DFT results

With HSE06, we obtain for BaMg2Si2O7 in Cmcm, #63 a B (HSE06) of 90 GPa, a modulus of rigidity from HSE06 of 35 GPa and a HSE06 Young's modulus of 93 GPa. Calculations on Li3Ag2F4 in R-3m with HSE06 yield a B (HSE06) of 77 GPa, a modulus of rigidity from HSE06 of 32 GPa and a HSE06 Young's modulus of 85 GPa.